R-3m RbTmS2(10-14) on P63/mmc MoSe2(0001); r2SCAN+rVV10 with HSE06 band edges (remark: 4f levels left out); valence band discontinuity ΔE_v (positive if higher in RbTmS2): -0.0189 eV; conduction band discontinuity ΔE_c (positive if higher in RbTmS2): 1.76 eV
rhombohedral Bi3Se4(0001)/hexagonal Ta2GaC(0001) junction; r2SCAN+rVV10; minimum interfacial distance: 2.40 Å
monoclinic MoTe2(001)/orthorhombic AlGaN2(010) [wurtzite (10-10)] junction; r2SCAN+rVV10 (remark: this method failed a lab check: work of separation); work of separation: 0.448 J m-2
hexagonal Ca5P3O12F(10-11)/rhombohedral Al2O3(01-12) junction, coincidence cell 2; r2SCAN+rVV10; work of separation: 1.14 J m-2; minimum interfacial distance: 1.82 Å; interfacial dipole energy: -1.54 eV
cubic TiN(100)/rhombohedral RbHoSe2(10-14) junction, coincidence cell 2; r2SCAN+rVV10; minimum interfacial distance: 2.40 Å; interfacial dipole energy: -0.0136 eV
tetragonal TlInTe2(100)/tetragonal KInTe2(100) stack; r2SCAN+rVV10 with HSE06 band edges; valence band discontinuity ΔE_v (positive if higher in TlInTe2): 0.594 eV; conduction band discontinuity ΔE_c (positive if higher in TlInTe2): -0.103 eV
rhombohedral RbLuO2(0001)/cubic ThO2(111) stack; r2SCAN+rVV10 with HSE06 band edges; valence band discontinuity ΔE_v (positive if higher in RbLuO2): 4.41 eV; conduction band discontinuity ΔE_c (positive if higher in RbLuO2): 3.54 eV
MoSi/a-HfO2 interface; r²SCAN (remark: a learned potential made the glass; this method failed a lab check: effective work function on HfO₂); effective metal work function: 4.04 eV
monoclinic MoO2(100)/monoclinic Ca3V2O8(100) junction, coincidence cell 2; r2SCAN+rVV10; minimum interfacial distance: 1.99 Å; interfacial dipole energy: 0.739 eV
monoclinic BiLa3O6 (P2_1/m); r²SCAN; bulk modulus B: 91 GPa
cubic Ag(100)/tetragonal ZnAl2Te4(100) junction, coincidence cell 2; r2SCAN+rVV10 (remark: this method failed a lab check: work of separation); work of separation: 0.763 J m-2
rhombohedral Ge7SnTe8 (R3m); HSE; theoretical band-gap energy: 0.55 eV